DFT results

Formula, Symmetry, measured, Functional, Result
orthorhombic CuGePS, Pca21, -, r2SCAN+rVV10, net magnetization 0.0 μB per atom
cubic TiTa2Mo (331), F-43m, -, r²SCAN, E_surf 2.6 J m⁻²
orthorhombic silver sulfate, -, "formation enthalpy = -715 kJ/mol (orthorhombic, 298 K)", r2SCAN+rVV10, formation enthalpy -1.0 eV/atom
triclinic Ag3Au2, P-1, -, r²SCAN, D_calc 13.73 g/cm³; decomposition energy ΔE_d (compound minus competing phases) 1 meV atom⁻¹; atomisation energy per atom 3.16 eV/atom; total DOS at the Fermi energy 0.25 per eV per atom
rhombohedral Y3Te2, R-3m, -, r²SCAN, calculated energy band gap 0.0 eV
Li10BaMg2, Fmmm, -, isotropic Eliashberg theory in PBEsol, superconducting T_c within the isotropic approximation to Eliashberg theory 0.3 K
KGe3As3, Pnma, -, r²SCAN, formation enthalpy -0.3 eV/atom
tetragonal BaAu2S2, I41/amd, -, perturbation theory (r2SCAN), ion-clamped dielectric constant passed to AMSET 6.0
SrAlSiN3, Cc, -, "MPB, on r2SCAN with the gap of HSE06", smallest centre-to-centre separation of a waveguide pair at λ = 450 nm 700 nm
Ag2GeSeS2, Cc, -, r²SCAN, net magnetization 0.0 μB per atom
orthorhombic LaPdSn3, Cmmm, -, r²SCAN, volume 26 Å³ per atom
orthorhombic SrB2O4 (strontium metaborate), Pbcn, -, r²SCAN, "lattice thermal conductivity along the most conductive direction at 300 K (BTE, r2SCAN) 9.36 W/m-K"